DFT results

According to PBEsol at r2SCAN's lattice, the complex formed by Si-site P and Si-site Al in O4SiZr in I41/amd (q = 0, point group Cs) has a mean distance from P to 4 O neighbours (for the defect's P) of 1.549 Å.